formula	symmetry	theory	result
Ag3SbCl2F6	C2/m	r2SCAN shifted to the HSE06 gap	static refractive index n(0) 1.70; optical permittivity ε_opt 2.88; real refractive index (589 nm) 1.73; Δn (long-wavelength limit) 0.088; birefringence (λ = 589 nm) 0.097; Abbe coefficient 30
YbMnF7	P21	r2SCAN+U	depth of the other spin channel's band edge below the valence band maximum 0.91 eV; spin splitting between the conduction band edges 2.07 eV